Calculated properties

We ran HSE06@PBE on PbHgSSe (R3m) and found that its calculated lowest direct bandgap is 1.240 eV.
We ran HSE06@PBE on SnC3O8 (C2) and found that its calculated lowest direct bandgap is 4.839 eV.
When ordered In0.5Ga0.5As0.5Sb0.5 (R3m) is calculated with DFT (r2SCAN), the calculated lowest direct bandgap is 0.188 eV.
When ordered MgS0.5Se0.5 (P-4m2) (uniaxial ε_[001] = +1.6%, ε⊥ = 0) is calculated with DFT (PBE), the calculated lowest direct bandgap is 2.774 eV.
We ran HSE06@PBE on ZrSi5C4Ge2 (R3) and found that its calculated lowest direct bandgap is 1.361 eV.
We ran HSE06@PBE on Rb2SeBr6 (Fm-3m) (on the lattice of K2SeBr6) and found that its calculated lowest direct bandgap is 2.983 eV.
We ran HSE06@PBE on ordered Sn0.5Ge0.5O2 (P2/c) ((001) in-plane biaxial strain of -2%) and found that its calculated lowest direct bandgap is 3.110 eV.
We ran DFT (LDA) on ordered LiTa0.5Nb0.5O3 (R3) (uniaxial ε_[0001] = +3.6%, ε⊥ = 0) and found that its calculated lowest direct bandgap is 3.286 eV.